Computed values

With DFT-LDA, we obtain for the (110) face of RbTlS (C2/m, #12) (12.6 Å thick) an ionization potential of 3.7 eV.